Simulation summary

Q: What does PBE0 give for trigonal ordered Mg₀.₇₅Zn₀.₂₅O [P3m1, #156] (biaxial ε∥ = -3%, (11-20) plane)?
A: The calculated band gap Eg is 4.68 eV.

Q: What does PET-MAD-S 1.6 (machine-learned potential) give for monoclinic HfN₇V₂Zr₄ [Cm, #8] (+2% (001) biaxial strain, out-of-plane dimension fixed)?
A: The energy difference ΔE with respect to the unstrained lattice is 14.48 meV per atom and the average of the two in-plane principal stresses (tension taken as positive) is 9.767 GPa.